Simulation summary

Task: estimate the r2SCAN+rVV10 result for the reaction Si-H* + InMe2(dmp) → Si-InMe(dmp)* + CH4 (ligand exchange on a hydrogen-ended surface; dmp = 3-dimethylaminopropyl) on H:Si(100)-2×1 with both atoms of every dimer singly terminated (cell area 1.18 nm²).
Answer: TS bond length of the new H-C bond 1.50 angstrom, TS bond length of the new In-Si bond 3.13 angstrom, TS bond length of the scissile Si-H bond 1.84 angstrom, TS bond length of the scissile In-C bond 2.43 angstrom and lower bound on the imaginary barrier frequency ω‡ 1211 1/cm